Computed values

| compound | space group | case | method | magnetic moment [μB per atom] |
|---|---|---|---|---|
| SrReF6 | R-3m | at the lattice parameters of BaReF6 | AM05 | 0.4 |